Simulation summary

r2SCAN+rVV10 gives MoCl5 adsorbed on a full inhibitor layer of benzenethiol (bound by PhSH → C6H5S* + ½ H2; 2.0 per nm²), less one molecule per cell, on bare W(110) (1.48 nm² cell) (remark: not checked against measurements) a molecular adsorption energy (negative if bound) of -6.98 eV.

RPBE//r2SCAN+rVV10 predicts that H2 adsorbed on TiN(111) with a full layer of O in the places of the next N, and H on one O in three, carrying the product of O-H* + MoOCl4 → O-MoOCl3* + HCl (0.93 nm² surface unit cell) (remark: not checked against measurements; the precursor's own reaction is doubtful) has a molecular adsorption energy (negative if bound) of 0.04 eV.

optB88-vdW//r2SCAN+rVV10 gives bis(ethylcyclopentadienyl)ruthenium adsorbed on a full inhibitor layer of phenol (bound by phenol + OH* → C6H5O* + H2O; 4.1 per nm²) on amorphous SiO2 with 4.1 OH per nm² (1.45 nm² cell) (remark: not checked against measurements; one patch of a glass that a learned potential made; the slab has a lower form) a molecular adsorption energy (negative if bound) of -1.16 eV.

HSE06-D3(BJ)//r2SCAN+rVV10 gives ZrCl4 adsorbed on a full inhibitor layer of (dimethylamino)trimethylsilane (bound by SiMe3(NMe2) + H* → SiC3H9* + C2H7N; 2.5 per nm²) on a-HfO2 with an OH site density of 6.7 sites/nm² (1.19 nm² surface unit cell) (remark: not checked against measurements; one patch of a glass that a learned potential made) a molecular adsorption energy (negative if bound) of -1.48 eV.

optB88-vdW//r2SCAN+rVV10 gives tetrakis(dimethylamido)hafnium adsorbed on a full inhibitor layer of (dimethylamino)trimethylsilane (bound by SiMe3(NMe2) → SiC3H9* + C2H6N*; 1.1 per nm²) on (2×2)-O/Ru(0001) with 1/4 ML of O at hcp sites (1.76 nm² surface unit cell) (remark: not checked against measurements) a molecular adsorption energy (negative if bound) of -1.18 eV.

optB88-vdW//r2SCAN+rVV10 predicts that tetrakis(dimethylamido)hafnium adsorbed on a full inhibitor layer of aniline (bound by aniline → C6H6N* + ½ H2; 3.9 per nm²), less one molecule per cell, on bare Cu(100) (1.01 nm² cell) (remark: not checked against measurements) has a molecular adsorption energy (negative if bound) of -1.33 eV.